DFT results

1. monoclinic Ca$_{4}$PAsI$_{2}$ (0 1 0) (space group C2/m), 8.7 Å thick layer: DFT (PBE) electron affinity χ 2.5 eV
2. trigonal In$_{3}$AsSb$_{2}$ (11$\bar{2}$0) (space group P3m1), 6.8 Å thick layer: DFT (LDA) electron affinity χ 4.6 eV
3. monoclinic ScCu$_{2}$InO$_{4}$ (0 1 0) (space group C2/m), 8.1 Å thick layer: hybrid DFT (HSE06) electron affinity χ 3.0 eV
4. orthorhombic SiGe (0 1 0) (space group Amm2), H-capped slab of thickness 5.9 Å: DFT (LDA) electron affinity χ 3.5 eV
5. Na2ThF6 (space group P-62m), (10-10) surface, 15.6 Å film: r²SCAN+D4 electron affinity χ 1.1 eV
6. Sc2InN3 (space group Immm), (001) surface, 19.2 Å film: DFT (PBEsol) electron affinity χ 3.3 eV
7. monoclinic YTaO$_{4}$ (1 0 0) (space group P2$_{1}$), 15.3 Å thick layer: HSE06@PBE electron affinity χ 3.2 eV
8. rhombohedral PbCdTe$_{2}$ (10$\bar{1}$0) (space group R$\bar{3}$m), 3.9 Å thick layer: DFT (PBE) electron affinity χ 4.1 eV